First-principles data

## orthorhombic LaBaNO in Pca21, (100) surface, 11.1 Å slab
rVV10 results
electron affinity (EA): 1.8 eV

## cubic HgYb in Pm-3m, Lu dopant on an Yb site, 1 of 16 replaced
SevenNet-0 (machine-learned potential) results
energy of substitution: 0.5 eV

## monoclinic AuRb4ICl2 in P2/m, O dopant on a Cl site (site 2 of 2), 1 of 8 replaced
hybrid DFT (HSE06) results
calculated maximum gap around the Fermi energy: 2.383 eV
calculated electronic gap between occupied and empty levels: 2.383 eV
total magnetization of the cell: 1 Bohr magnetons

## orthorhombic Ag2Mg4CaSr in Pmm2
MS1 results
electronic DOS in a window of about ±0.4 eV centered on the Fermi energy: 0.585 states/eV per atom

## trigonal Ga2TaTi3N2 in P3m1, W dopant on a Ti site (site 2 of 3), 1 of 12 replaced
DFT (r2SCAN) results
electronic DOS in a window of about ±0.4 eV centered on the Fermi energy: 0.428 states/eV per atom

## tetragonal PtFr2H2 in I4/mmm, (100) surface, 6.6 Å slab
DFT (r2SCAN) results
workfunction: 2.4 eV

## CaLa2Cu3 in P4/mmm
DFT-PBEsol results
lowest Γ-point phonon frequency excluding acoustic modes (imaginary reported as negative): 49.26 cm^-1

## monoclinic CoCr3Te8 in C2/m, isolated sheet, 1 ML
hybrid DFT (HSE06) results
calculated E_g: 0.0 eV

## tetragonal CuPdHf in I4mm, (110) surface, 7.1 Å slab
BLYP results
workfunction: 3.5 eV

## rhombohedral Cu4Ag2Ni in R3m, (11-20) surface, 4.0 Å slab
DFT (r2SCAN) results
surface energy per unit area: 1.4 J m-2

## orthorhombic SiGe in Pnnm
hybrid DFT (HSE06) results
ΔE_f: 0.0 eV per atom

## tetragonal Mn2YSi2 in I4/mmm
vdW-DF-C09 results
magnetic moment per atom: 0.7 Bohr magnetons per atom